compound	functional	remark	result
non-crystalline S₀.₈₅Sb₀.₁₅	r2SCAN+rVV10	-	mean coordination number 2.154; energy of formation -0.022 eV per atom
non-crystalline Te-Sb (40 at.% Sb, balance Te)	r2SCAN+rVV10	a learned potential made the glass; the Young's modulus and mean bond length missed their lab checks	mean coordination number 2.672
amorphous Sb11S73Se16	r2SCAN+rVV10	-	mean coordination number 2.115; energy of formation 0.009 eV per atom
non-crystalline S₀.₅₉₆As₀.₁₆Sb₀.₁₃Te₀.₁₁₄	a learned potential	the network and its density may be an artifact of the potential	mean coordination number 2.328
non-crystalline S₀.₈₄Sb₀.₁Si₀.₀₆	a learned potential	the network and its density may be an artifact of the potential	mean coordination number 2.227
amorphous Sb12Si9Se79	a learned potential	the network and its density may be an artifact of the potential	mean coordination number 2.313
non-crystalline Se₀.₈₉Sb₀.₁₁	r2SCAN+rVV10	-	mean coordination number 2.109; energy of formation 0.016 eV per atom
non-crystalline Se₀.₇₄₈Sb₀.₁₅S₀.₁₀₂	a learned potential	the network and its density may be an artifact of the potential	mean coordination number 2.177
non-crystalline Se₀.₇₆In₀.₁₄Sb₀.₁	r2SCAN+rVV10	-	mean coordination number 2.600
non-crystalline Se₀.₇₆Ge₀.₁₂Sb₀.₁₂	a learned potential	-	mean coordination number 2.376
a-W₀.₇B₀.₁₇Si₀.₁₃	r2SCAN	a learned potential made the glass	mean coordination number 11.937; average bond length 2.753 Å
non-crystalline Se₀.₂₈Te₀.₂₈Sb₀.₂₄S₀.₂	r2SCAN+rVV10	-	mean coordination number 2.340
non-crystalline Se₀.₈₄Sb₀.₀₉As₀.₀₇	r2SCAN+rVV10	-	mean coordination number 2.170; energy of formation 0.008 eV per atom
non-crystalline Se₀.₄₇S₀.₃₄Sb₀.₁₉	r2SCAN+rVV10	-	mean coordination number 2.195; energy of formation -0.034 eV per atom
non-crystalline Se₀.₇₉As₀.₁₁Sb₀.₁	r2SCAN+rVV10	-	mean coordination number 2.211; energy of formation -0.017 eV per atom
non-crystalline silicon-hydrogen (71 at.% Si and 29 at.% H, mass density 2.209 g cm⁻³)	r2SCAN+rVV10	a learned potential made the glass	mean coordination number 4.002
non-crystalline Se₀.₆₄Sb₀.₁₄Te₀.₁₃S₀.₀₉	r2SCAN+rVV10	-	mean coordination number 2.175; energy of formation 0.004 eV per atom
non-crystalline Se₀.₆₄Sb₀.₃As₀.₀₆	r2SCAN+rVV10	-	mean coordination number 2.420
non-crystalline S₀.₆₅Sb₀.₂₁Te₀.₁₄	r2SCAN+rVV10	-	mean coordination number 2.250; energy of formation -0.056 eV per atom
non-crystalline Se₀.₇₆Sb₀.₁₇Ga₀.₀₇	r2SCAN+rVV10	-	mean coordination number 2.445